Calculated properties

[LDA] trigonal platinum disulfide (P-3m1), nanosheet, 4-layer slab: conduction band minimum below the vacuum level = 5.2 eV
[revPBE] Bi3SbSe3Te3, nanosheet (remark: doubtful): conduction band minimum below the vacuum level = 4.5 eV